{"formula": "TiPt2S3Se3", "sg": "P3m1", "case": "biaxially strained by -4.5% in the (0001) plane", "xc": "PBEsol+DMFT", "calculated bandgap energy [eV]": 0.00}